DFT results

compound  case  method  remark  Cl-H distance at the transition state (a bond that the reaction forms) [Å]  Si-Cl distance at the transition state (a bond that the reaction breaks) [Å]  N-H distance at the transition state (a bond that the reaction breaks) [Å]  lower bound on the transition state's imaginary frequency [cm-1]
GaN(000-1):H  reaction SiH2Cl2(g) + H* → SiH2Cl* + HCl(g) (exchange with a surface group; the molecule's Cl atom bonds to the surface group's H atom, and the rest of the molecule stays on the surface) at a surface N atom, H on three top atoms in four, 1.05 nm² cell  r²SCAN+rVV10  the saddle covers only part of the step  2.20  2.94  1.03  48